Calculated properties

CrNi5 [P4/mmm] by r²SCAN => magnetic moment 0.6 μB per atom
PdPt2Ni4 [C2/m] by HSE06 => magnetic moment 0.6 μB per atom